DFT results

Formula; Theory; Transition-state C–H bond length for the bond being broken [Å]; Magnitude of the TS imaginary frequency with the slab atoms held fixed [1/cm]; Transition-state net Bader charge of the adsorbate [e]; Change in forward activation energy on including zero-point energy [eV]
CCHCH2CHCCHCH2CO(a) → CCHCH2CHCCCH2CO(a) + H(a) on the Ir(111) facet; rev-vdW-DF2; 1.42; 648; -0.72; -0.15